[PBEsol] β-Ga₂O₃, Ba incorporated on the Ga sublattice, Ga tetrahedral site, q = -1 (remark: its small supercell probably lowers the symmetry): on-site IFC of Ba (softest axis) = 11.3 eV/Å², Ba self-force constant in the principal direction of intermediate stiffness = 15.6 eV/Å², on-site force constant of Ba along the stiffest direction = 16.9 eV/Å²